DFT results

formula  symmetry  theory  remark  B/G  longitudinal elastic wave velocity (v_l) [km s⁻¹]  transverse sound velocity [km s⁻¹]  mean sound velocity v_m [km s⁻¹]  Debye characteristic temperature [K]  amorphous limit of the lattice thermal conductivity [W m-1 K-1]
orthorhombic Sc2Pt4GaAl  No. 38  DFT (r2SCAN)  metallic, and in good metals electrons carry most of the heat  3.10  4.34  2.06  2.32  271  0.73
monoclinic GeIrSe  No. 4  DFT (r2SCAN)  -  1.58  5.07  2.97  3.29  373  0.89
hexagonal MgZr2C  No. 194  DFT (r2SCAN)  metallic, and in good metals electrons carry most of the heat  3.81  5.12  2.26  2.55  284  0.75
monoclinic PtCu4Si  No. 12  DFT (r2SCAN)  metallic, and in good metals electrons carry most of the heat  4.14  4.75  2.03  2.30  296  0.92
RhPd2Al3  P4/mmm  DFT (r2SCAN)  metallic, and in good metals electrons carry most of the heat  2.48  5.98  3.06  3.43  425  1.2
tetragonal SmRu4B4  No. 142  DFT (r2SCAN)  metallic, and in good metals electrons carry most of the heat  2.18  6.59  3.52  3.93  515  1.5
3R-AgNiO2  R-3m  r2SCAN+U  -  4.34  5.30  2.23  2.52  332  1.1
triclinic ZnCoO(PO4)  No. 2  r2SCAN+U  -  2.01  6.56  3.58  4.00  538  1.6
orthorhombic TiCoNiCu  No. 47  DFT (r2SCAN)  metallic, and in good metals electrons carry most of the heat  2.07  6.39  3.46  3.87  509  1.4
rhombohedral Y4Au2Zn  No. 166  DFT (r2SCAN)  metallic, and in good metals electrons carry most of the heat  2.25  3.81  2.01  2.25  228  0.50
rhombohedral Sc3Ir4Zn  No. 166  DFT (r2SCAN)  metallic, and in good metals electrons carry most of the heat  2.38  4.78  2.48  2.77  329  0.86
orthorhombic Sc2MnRh3  No. 65  DFT (r2SCAN)  metallic, and in good metals electrons carry most of the heat  2.27  5.57  2.93  3.28  390  1.0
monoclinic C4H6CdN8S2  No. 14  r2SCAN+rVV10  -  2.02  4.07  2.22  2.48  332  0.96
orthorhombic FeAlO3  -  r2SCAN+U  -  2.20  8.56  4.55  5.09  706  2.1
tetragonal Cu2ZnO4  No. 141  DFT (r2SCAN)  -  2.41  5.18  2.68  3.00  402  1.2
hexagonal CaNi3B2  No. 191  DFT (r2SCAN)  metallic, and in good metals electrons carry most of the heat  2.03  7.04  3.84  4.28  575  1.7